Calculated properties

| formula | symmetry | system | theory | E_form [eV per atom] |
|---|---|---|---|---|
| CuGaHg2S2Se2 | Cm | 2/2 SL | SevenNet-0 (machine-learned potential) | -0.34 |
| PtSiTi | Pnma | - | r2SCAN | -1.08 |